First-principles data

As measured, unstrained SiC (cubic, F-43m) has a smallest direct gap of 6.0 eV (300 K). At the PBEsol+D3(BJ) level, 2H-carborundum in P63mc (strained +6.75% in shear between [11-20] and [1-100]) shows a theoretical smallest direct gap of 3.605 eV.